{"formula": "α-cristobalite SiO2(101) with single silanols (one OH per surface Si) at 4.9 per nm²", "case": "reaction O-Ru(EtCp)* + O3 → O-Ru(EtCpO3)* (oxidant's insertion; following O-H* + Ru(EtCp)(dmpd) → O-Ru(EtCp)* + Hdmpd; the grafted Ru is bonded to one O and one OH of the surface; dmpd = 2,4-dimethylpentadienyl), 1.63 nm² cell", "xc": "HSE06-D3(BJ)//r2SCAN+rVV10", "remark": "not checked against measurements; a spin crossing wasn't calculated; its electronic state is in doubt; one determinant describes ozone poorly", "apparent barrier referenced to separated reactants [eV]": -0.15, "Ea,rev [eV]": 1.28}
{"formula": "the gas-phase dissociative electron attachment e⁻ + BF(NH3) → B(NH3)⁻ (as loosely held pieces) + F", "xc": "ωB97M-V//ωB97X-D3(BJ)", "remark": "not checked against measurements", "thermochemical threshold Eth(0 K) [eV]": 3.63}
{"formula": "freestanding (001)-oriented ZrO2 thin film 6 cation layers thick, cut from the ferroelectric orthorhombic Pca2_1 phase", "case": "polar axis c, with 4 H2O taken up on each face and 1 × (H⁺ taken off on the positive face and H⁺ added on the negative face) per 27 Å² cell", "xc": "r2SCAN on r2SCAN+rVV10 geometries", "remark": "not checked against measurements; rough, as the bare film leaves this phase", "H2O uptake energy per cell with respect to the clean slab (negative values favor uptake) [eV]": -8.536}
{"formula": "bare W(110) surface versus an amorphous Si3N4 surface with 4.3 NH2 per nm² and 4.3 NH per nm²", "case": "initial uptake of HfCl4 after the inhibitor benzaldehyde (100 Pa; a full layer wherever it stays), precursor at 10 Pa", "xc": "transition-state theory on r2SCAN+rVV10 (no better than guessing on published processes)", "remark": "this method missed its lab check on sticking probabilities; first steps on ideal surfaces, not a film's selectivity; one patch of a glass that a learned potential made; the limits are for a further step that takes 1 s or no time; the slab has a lower form; this approach missed its lab check on selectivity; uptake on Si3N4 may be too high; uptake on W(110) is rough", "minimum log10 ratio of the uptake rate on W(110) to that on Si3N4 at 250 °C": -1.5, "minimum log10 ratio of the uptake rate on W(110) to that on Si3N4 at 350 °C": -4.1, "upper estimate of log10 of the uptake rate on W(110) relative to Si3N4 at 250 °C": 0.0, "upper estimate of log10 of the uptake rate on W(110) relative to Si3N4 at 350 °C": 0.0}
{"formula": "the reaction CH3CH(CH3)OH* → CH3C(CH3)OH* + H* on Rh(111)", "xc": "harmonic transition-state theory on optB88-vdW//rev-vdW-DF2", "remark": "the same calculation in rev-vdW-DF2 missed its lab check on barriers", "200 °C forward rate constant, log10(k/s⁻¹)": 4.7, "300 °C forward rate constant, log10(k/s⁻¹)": 6.1, "400 °C forward rate constant, log10(k/s⁻¹)": 7.1, "common logarithm of the rate constant of the back reaction in s⁻¹ per site, at 300 °C and unit coverages": 5.6, "log₁₀ of the surface reaction probability per collision from the gas phase at 300 °C": -3.0}
{"formula": "hydroxylated monoclinic HfO2(-111), with 2.3 terminal OH, 2.3 bridging OH and 2.3 H2O per nm²", "case": "band of the O-H stretch of OH bonded to Hf (3 modes per cell), 1.3 nm² cell", "xc": "rev-vdW-DF2", "remark": "not checked against measurements", "IR intensity per cell with the field normal to the surface [km/mol]": 18}
{"formula": "an isolated pair of neutral Mg and Os atoms", "case": "lowest electronic state found, relative to the separate atoms", "xc": "scalar-relativistic r2SCAN", "remark": "not checked against measurements", "interaction energy ΔE_int at 0.6 Å [eV]": 727.7, "interaction energy ΔE_int at 0.7 Å [eV]": 427.1, "interaction energy ΔE_int at 0.8 Å [eV]": 264.4}
{"formula": "gaseous La(SiH3)3", "case": "name: tris(silyl)lanthanum", "xc": "ωB97M-V//ωB97X-D3(BJ)", "La 5d character of the excess-electron orbital in the relaxed anion [%]": 67, "La 6s character of the excess-electron orbital in the relaxed anion [%]": 24, "share of the attached electron's orbital in the relaxed anion not accounted for by the isolated atoms' occupied shells [%]": 6, "r_rms of the extra electron's orbital in the relaxed anion [Å]": 2.2}
{"formula": "rhenium at the coincidence-lattice interface of molybdenum (110) with the (0001) face of β-phase Si3N4", "case": "one solute atom per 1.05 nm², matched at 15:2 surface cells, rotated by 19.5°, Si3N4 strained by 3.6% and 1.5%", "xc": "DFT (r2SCAN)", "remark": "not checked against measurements; an idealized interface, with no sites tried inside the Si3N4; the fracture surfaces are metastable; may not be fully relaxed; includes a transfer of charge that parted faces wouldn't have", "E_seg^FS, solute from a bulk substitutional site in Mo to the Si3N4 fracture surface (negative = binding) [eV]": 1.14}
{"formula": "cubic CaF2", "sg": "Fm-3m, cubic", "case": "substitutional Li impurity at the Ca site", "xc": "DD-RSH-CAM", "shortest Li–F bond length, q = +1 [Å]": 1.81, "off-center displacement of Li (charge state +1) [Å]": 0.93, "shortest Li–F bond length, q = 0 [Å]": 1.87, "off-center displacement of Li (charge state 0) [Å]": 0.78, "shortest Li–F bond length, q = -1 [Å]": 2.04, "off-center displacement of Li (charge state -1) [Å]": 0.65}
{"formula": "cubic Ni", "sg": "Fm-3m, cubic", "case": "adsorbed atomic S on the (111) surface, unreconstructed, with the B step (close-packed, with a triangular microfacet), on the vicinal (332) surface with terraces 11.3 Å wide, one S per 7.3 Å of step, with S at the step, bonded to 1 Ni of the step's edge", "xc": "DFT (PBEsol)", "height h above the ideal (unrelaxed) step edge [Å]": 1.56, "Δx from the unrelaxed step edge (+x towards the lower terrace) [Å]": 0.88, "shortest S-Ni interatomic distance [Å]": 1.96}
{"formula": "4H-SiC", "sg": "P63mc", "case": "W on Si's site, 4H polytype, charge 0, spin 1, on the quasi-cubic site of Si, about C3v symmetry, nucleus: Si with 4 C at 1.87 to 1.91 Å, 3.03 Å from the atom with the most spin, mean of 3 alike", "xc": "PBEsol on HSE06 geometries", "remark": "the isotropic part lacks core polarization", "²⁹Si isotropic hyperfine coupling constant [MHz]": -38.6, "²⁹Si anisotropic hyperfine parameter b (with A∥ = a + 2b) [MHz]": -1.33}